DFT results

Task: estimate the rev-vdW-DF2 result for the band of the antisymmetric C-H stretch of CH3 bonded to O (the lower in wavenumber of 2 such; one mode per cell) at the reacting site after the step O-H* + O-Hf(OMe)3* → (O)2Hf(OMe)2* + MeOH (earlier: Hf(OMe)4 monomer binds at O-H and loses OMe as MeOH) on OH-terminated amorphous SiO2 (4.1 OH nm⁻²) (1.5 nm² surface cell) (remark: such values missed their lab check in r2SCAN+rVV10; one small patch, and a learned potential made the glass; the product may have lower forms).
Answer: vibrational frequency in the harmonic approximation 2916 cm⁻¹